## NaICl2 (C2/c)
HSE06 results
calculated direct band gap: 2.821 eV

## CaMg5Sb4 (P-3m1)
MS1 results
calculated direct band gap: 1.538 eV

## Li2HgSiSe4 (I-4)
MS2 results
calculated direct band gap: 2.453 eV

## BeCd4Se3Te2 (Imm2)
HSE06 results
calculated direct band gap: 1.391 eV